First-principles data

Q: What does DFT-LDA give for HfZrNiSi2 (space group I-4m2, #119)?
A: The electronic density of states near the Fermi level (within about 0.2 eV) is 0.846 states/eV per atom.

Q: What does LAK give for ordered Ge0.75Sn0.25 (space group P21/m, #11) (biaxial ε_∥ = +1.6%, (001) plane)?
A: The electronic density of states near the Fermi level (within about 0.2 eV) is 0.053 states/eV per atom.